aqueous cleavage of the Si-Si bond of SiH3-SiH3 (a cluster model of silicon) by HF with H3O⁺, 3 further explicit waters, etchant at 1 mol/L, its parts already together, direct path with no adduct
functional: LC-ωPBE-D3(BJ)/SMD//B3LYP-D4
remark: this method missed its lab check; the change with temperature is unreliable
log10 of the Eyring rate constant per bond (s⁻¹) at 80 °C and 1 M preassociated etchant: -10.2

cleavage of the Si–O bond by the oxygen atom of NH2OH in a Si(OSiH3)3-OH cluster representing SiO2 in water, 3 further explicit waters, etchant at 1 mol/L, associative path
functional: r2SCAN-D4/SMD//B3LYP-D4
remark: this method missed its lab check; the change with temperature is unreliable
log10 of the reaction rate per bond in 1/s from the Eyring equation at 80 °C with 1 M etchant: 0.1

aqueous cleavage of the Si-Si bond of SiH(OH)-SiH2 in the ring SiH(OH)(SiH2)4 (a cluster model of amorphous silicon) by HF2⁻, 3 further explicit waters, etchant at 1 mol/L, associative path
functional: ωB97M-V/C-PCM//B3LYP-D4
remark: this method missed its lab check; the change with temperature is unreliable
log10 of the reaction rate per bond in 1/s from the Eyring equation at 80 °C with 1 M etchant: 4.3

aqueous cleavage of the Ga-O bond of Ga(OH)2(H2O)-OZn(OH)(H2O)2 (a cluster model of an oxide of In, Ga, Zn or Sn, such as IGZO or ITO) by water, 3 further explicit waters, in pure water, hydrolysis
functional: ωB97M-V/C-PCM//B3LYP-D4
remark: this method missed its lab check; the change with temperature is unreliable; the metal has fewer neighbors than in many solids, so may react far more easily than its film; the metal may hold too few waters; ωB97M-V's barriers on metals are below measured ones; forms with a further bridge, which can be much lower, were left out
log10(k_Eyring/s⁻¹) per bond at 80 °C in pure water: 4.9
log10(k_Eyring/s⁻¹) per bond at 160 °C in pure water: 4.8

aqueous cleavage of the B-O bond of [B(OH)2F-OSiH3]⁻ (a cluster model of borosilicate glass) by water (helped by H3PO4), 3 further explicit waters, etchant at 1 mol/L, dissociative path
functional: PBE0-D3(BJ)/SMD//B3LYP-D4
remark: this method missed its lab check; the change with temperature is unreliable
log10 of the reaction rate per bond in 1/s from the Eyring equation at 80 °C with 1 M etchant: 7.8
log10 of the reaction rate per bond in 1/s from the Eyring equation at 160 °C with 1 M etchant: 7.2

reaction of HF with GeH2(SiH3)–OH (model compound for SiGe) that cleaves the Ge–O linkage in aqueous solution, 3 further explicit waters, etchant at 1 mol/L, associative path
functional: r2SCAN-D4/SMD//B3LYP-D4
remark: this method missed its lab check; the change with temperature is unreliable
log10 of the reaction rate per bond in 1/s from the Eyring equation at 80 °C with 1 M etchant: 3.8

the aqueous oxidation of the Ge-H bond of GeH3-H by peracetic acid, 3 further explicit waters, etchant at 1 mol/L, one-step oxidation
functional: PBE0-D3(BJ)/SMD//B3LYP-D4
remark: this method missed its lab check; the change with temperature is unreliable; B3LYP-D4 and ωB97M-V disagree, so the saddle may be misplaced; ωB97M-V's barriers for Ge and SiGe are far above those from measured etch rates
log10 of the reaction rate per bond in 1/s from the Eyring equation at 80 °C with 1 M etchant: -3.7

scission of the germanium–fluorine bond of the anion [GeF4-F]⁻ by aqueous OH⁻, 3 further explicit waters, etchant at 1 mol/L, associative path
functional: DLPNO-CCSD(T)/CBS//B3LYP-D4 plus ωB97M-V/SMD solvation
remark: this method missed its lab check; the change with temperature is unreliable; continuum solvation is poor at so high a charge
log10 of the reaction rate per bond in 1/s from the Eyring equation at 80 °C with 1 M etchant: 4.6

reaction of HF with Si(CH3)2(NH2)–NHSiH3 (model compound for SiCN) that cleaves the Si–N linkage in aqueous solution, 3 further explicit waters, etchant at 1 mol/L, associative path
functional: PBE0-D3(BJ)/SMD//B3LYP-D4
remark: this method missed its lab check; the change with temperature is unreliable; probably overstates the barrier, as another protonated group would leave first; ωB97M-V's Si-N barriers are far below those from measured etch rates
log10 of the reaction rate per bond in 1/s from the Eyring equation at 80 °C with 1 M etchant: 5.4

reaction of HF with Si(OSiH3)(OH)2–OSiH3 (model compound for SiO2) that cleaves the Si–O linkage in aqueous solution, no further explicit waters, etchant at 1 mol/L, associative path
functional: PBE0-D3(BJ)/SMD//B3LYP-D4
remark: this method missed its lab check; the change with temperature is unreliable
log10 of the reaction rate per bond in 1/s from the Eyring equation at 80 °C with 1 M etchant: -3.4

the aqueous cleavage of the Ge-O bond of Ge(OH)3-OH by H2O2 (keeping its O-O bond), 3 further explicit waters, etchant at 1 mol/L, associative path
functional: PBE0-D3(BJ)/SMD//B3LYP-D4
remark: this method missed its lab check; the change with temperature is unreliable
log10 of the reaction rate per bond in 1/s from the Eyring equation at 80 °C with 1 M etchant: 1.9

aqueous reaction Si(OH)3-OH + HF (Si-O bond cleavage), no further explicit waters, etchant at 1 mol/L, associative path
functional: ωB97M-V/C-PCM//B3LYP-D4
remark: this method missed its lab check; the change with temperature is unreliable
log10 of the reaction rate per bond in 1/s from the Eyring equation at 80 °C with 1 M etchant: -2.8